formula, symmetry, system, method, result
tetragonal B₆Fe₇Ni₁₆, I4/mmm, -, r²SCAN, shear modulus 96 GPa; Young's modulus 253 GPa
rhombohedral Cu₃Mg₂Pt, R3̄m, (202̄5) surface, r²SCAN, work function 3.9 eV
orthorhombic sodium bismuth disulfide (NaBiS₂), Fdd2, -, r2SCAN+rVV10, shear modulus 26 GPa; Young's modulus 63 GPa
hexagonal CNbSnTa, P6₃/mmc, -, r²SCAN, energy of formation -0.4 eV/atom
cubic antiperovskite BiNSr₃, -, -, r²SCAN, volume 28 Å³/atom
cubic MgPd₂Sn, Fm3̄m, "(110) surface, slab: large", RPBE, adsorption energy of H by RPBE -0.11 eV; adsorption energy of CO by RPBE -0.53 eV; adsorption energy of H less that of CO by RPBE 0.42 eV
orthorhombic CdHg₂Se₂Te, Cmc2₁, -, r2SCAN+rVV10, shear modulus 13 GPa; Young's modulus 35 GPa
monoclinic Al₃F₁₁, C2/c, (010) surface, r²SCAN, surface energy 0.6 J/m2